CrN (chromium(III) nitride) [I4/mmm, tetragonal], O on the N site, 1 in 16 by PBEsol -> net spin moment of the cell 0.421 μB, largest spin moment on one atom 2.237 μB
ordered Sn0.125Si0.375Ge0.5 [Amm2, orthorhombic], neutral Sn vacancy, 32-atom cell, from the pure elements by PET-MAD-S 1.6 (machine-learned potential) -> defect formation energy 2.28 eV
InGaSeTe, Cd on the In site in a sheet, 11.1% Cd by LDA (remark: doubtful) -> work function 5.24 eV
NbMoSe4 [P-6m2, hexagonal], S on the Se site (next to 3 Nb), 1 in 16 by GFN1-xTB (tight binding) (remark: doubtful: it relaxed to a cell whose proportions differ from the given one's by over 8%) -> density of states within about 0.4 eV of the Fermi level 0.562 states/eV per atom